Simulation summary

Q: What does PET-OMAD-S (machine-learned potential) give for LiHg₂TlTe₄ (space group P1)?
A: The speed of sound (shear waves, polycrystal) is 1.231 km/s and the Debye temperature Θ_D from the average sound velocity is 127.2 K.

Task: estimate the DFT (r2SCAN) result for Ti₂Cd (space group P6₃/mmc).
Answer: speed of sound (shear waves, polycrystal) 2.887 km/s and Debye temperature Θ_D from the average sound velocity 362.5 K